a photodiode's simulation (drift-diffusion, with HSE06's gap and carriers and r²SCAN+rVV10's spectrum) gives Cs2WSe4 (Pnma, no. 62) (remark: for evenly absorbed light, since the calculation absorbs none) a photodiode bandwidth of 1.36 GHz and a saturation current density of 432.1 A/cm².
a photodiode's simulation (drift-diffusion, with HSE06's gap and carriers and r²SCAN+rVV10's spectrum) gives orthorhombic dicalcium silicide (Pnma, no. 62) a photodiode bandwidth of 9.85 GHz, a bandwidth-efficiency product of 9.82 GHz, a saturation current density of 1371.5 A/cm² and a quantum efficiency at 850 nm of 100 %.
a photodiode's simulation (drift-diffusion, with HSE06's gap and AMSET on r²SCAN's bands) predicts that K4TeO4 (P-1, no. 2) has a photodiode bandwidth of 0.192 GHz, a bandwidth-efficiency product of 0.19 GHz, a saturation current density of 13.3 A/cm² and a quantum efficiency at 213 nm of 100 %.
a photodiode's simulation (drift-diffusion, with HSE06's gap and AMSET on r²SCAN's bands) gives KAg3TeSe (P-1, no. 2) (wavelength: 780, thickness: 2000, diameter: 20, bias: 3, gap: HSE06, bands: semilocal) a photodiode bandwidth of 3.92 GHz, a quantum efficiency at 780 nm of 100 %, a bandwidth-efficiency product of 3.92 GHz and a saturation current density of 310.8 A/cm².
a photodiode's simulation (drift-diffusion, with HSE06's gap and AMSET on r²SCAN's bands) gives ZnGa2TeSe3 (P2/m, no. 10) (wavelength: 980, thickness: 1500, diameter: 30, bias: 3, gap: HSE06, bands: semilocal) a photodiode bandwidth of 2.74 GHz, a quantum efficiency at 980 nm of 28 %, a bandwidth-efficiency product of 0.76 GHz and a saturation current density of 625.4 A/cm².
a photodiode's simulation (drift-diffusion, with HSE06's gap and AMSET on r²SCAN's bands) predicts that smirnite (Bi2O2(TeO3)) has a photodiode bandwidth of 1.13 GHz, a bandwidth-efficiency product of 1.13 GHz, a saturation current density of 310.8 A/cm² and a quantum efficiency at 193 nm of 100 %.